DFT results

Within RPBE on r2SCAN geometries, Li diffusion by exchange with a vacancy in titanium diboride (TiB<sub>2</sub>) [No. 191] (on Ti's site, paired with a vacancy of Ti) (remark: the same calculation in r2SCAN missed its lab check; may not be converged with the cell's size) is found to have an activation energy for diffusion with a frozen-in vacancy concentration of 5.14 eV.

Ni incorporated on the Al sublattice in ordered AlSb<sub>0.125</sub>As<sub>0.875</sub> [No. 216] (an ordered alloy, on the 16e site with 3 As + 1 Sb neighbours at a mean 2.49 Å) was studied in r2SCAN, where its nearest-neighbour Ni–As distance, charge state -1 equals 2.36 Å and its Ni off-site displacement, q = -1 equals 0.14 Å.

A Ga atom (bonded to 4 O; 3.69 Å from the defect) at interstitial H (charge -1; as H on metal; nearest metals In at 1.9 Å, In at 2.0 Å, In at 2.3 Å, Ga at 3.2 Å and In at 3.3 Å) in amorphous In-Ga oxide (In:Ga = 2:1) was studied in LAK on r2SCAN geometries (remark: such values missed their lab check; a learned potential made the glass; usually not the lowest form at this charge; the sign means little, as η is near 1), where its ⁷¹Ga quadrupole coupling constant (C_Q) equals -15.6 MHz.

A C–C defect pair (C<sub>O</sub>–C<sub>O</sub>) in monoclinic zirconium(IV) oxide [No. 14] (charge -1, spin 1/2, on the O site with 4 Zr at a mean 2.21 Å and the O site with 3 Zr at a mean 2.09 Å, about C1 symmetry, nucleus: Zr with 6 O at 2.11 to 2.21 Å and 1 C at 2.41 Å, 2.95 Å from the atom with the most spin) was studied in HSE06 (remark: hardly checked against measurements for such a metal; this charge is never the stable one; much of the isotropic part may be the PAW potential's error; the isotropic part is numerically unsure by about 3 MHz; the orbital term is left out, and may be large; the isotropic part lacks core polarization), where its ⁹¹Zr isotropic hyperfine coupling constant equals -38.2 MHz.